Simulation summary

PW6B95-D3(BJ)//ωB97X-D3(BJ) predicts that the vapor-phase conversion of Nb(CH₃O)₅ and AlH₃ into NbH(CH₃O)₄ and AlH₂(CH₃O) by exchange of ligands (remark: not checked against measurements) has a heat of reaction ΔH at 298 K of -20.3 kJ/mol.
ωB97M-V//ωB97X-D3(BJ) predicts that the gas-phase dissociative ionization e⁻ + B(OH)2 → B(OH) + OH⁺ + 2 e⁻ (remark: not checked against measurements) has a reaction threshold energy from thermochemistry at 0 K of 17.04 eV.
PBEsol (partly with r²SCAN force constants) + T-matrix and Boltzmann transport gives a H_O center in wurtzite beryllium monoxide (P6₃mc, hexagonal) (defect charge -1, off-center H resembling an interstitial next to a vacancy, scattering by free carriers excluded, 1e20 defects per cm³, at 300 K within the RTA) (remark: the same calculation in r2SCAN missed its lab check on dopants that give free carriers; the defect's scattering is probably a little low) a 50% accumulation frequency of the lattice thermal conductivity of 6.8 THz and a phonon mean free path (MFP) at which cumulative κ reaches 50% of the total of 63 nm.
HSE06 on r²SCAN geometries predicts that a metal with a share of the trapped electrons at interstitial H (charge -1; with two electrons trapped on metals) in low-density a-InGaZnO₄ model with ρ = 5.24 g·cm⁻³ (remark: such values missed their lab check, which had only other elements; a learned potential made the glass; some sites may ionize in a larger cell; some sites aren't minima in HSE06; most sites include a lasting rearrangement of the glass; most sites are probably less stable than at charge +1) has a mean magnitude of the ¹¹⁵In quadrupolar coupling constant C_Q over 35 sites where that atom is In of 324 MHz, a minimum magnitude of the ¹¹⁵In quadrupolar coupling constant C_Q over 35 In sites of 110 MHz, a highest absolute value of C_Q(¹¹⁵In) across 35 sites occupied by indium of 497 MHz, a 1σ scatter of absolute ¹¹⁵In C_Q values over 35 sites occupied by In of 94 MHz, a site-averaged magnitude of C_Q for ¹¹⁵In coordinated to 3 O (20 sites) of 341 MHz and a site-averaged magnitude of C_Q for ¹¹⁵In coordinated to 4 O (13 sites) of 298 MHz.